Calculated properties

[SevenNet-0+D3(BJ) (machine-learned potential)] W₂S₃Te [#1]: volume = 19.3 Å³/atom